Simulation summary

Compound; Space group; System; Functional; Remark; Result
cubic carborundum; F-43m; under (001)[110] shear, all other stress components relaxed; HSE06 on r²SCAN geometries; the same calculation in r2SCAN missed its lab check; ideal shear strength τ_max (estimated at the strain where the r2SCAN stress peaks) 52.0 GPa
cubic diindium trioxide; Ia-3; cubic bixbyite under relaxed (011)[1-11] shear; DFT (PBEsol); "the same calculation in r2SCAN missed its lab check; earlier instabilities weren't tested"; ideal shear strength (first maximum of the true stress) 11.9 GPa
cubic ruthenium monosilicide; Pm-3m; under (001)[100] shear, all other stress components relaxed; DFT (PBEsol); "the same calculation in r2SCAN missed its lab check; in r2SCAN an instability sets in before the peak"; ideal shear strength (first maximum of the true stress) 26.0 GPa
BeO; P63mc; wurtzite structure, in shear on (10-10) along [-12-10], other stresses relaxed; DFT (PBEsol); the same calculation in r2SCAN missed its lab check; ideal shear strength (first maximum of the true stress) 26.7 GPa
cubic elemental ruthenium; Fm-3m; under (001)[110] shear, all other stress components relaxed; r2SCAN meta-GGA; "this method missed its lab check; in r2SCAN an instability sets in before the peak"; "ideal shear strength (first maximum of the true stress) 36.8 GPa; ideal-strength-to-shear-modulus ratio 0.144"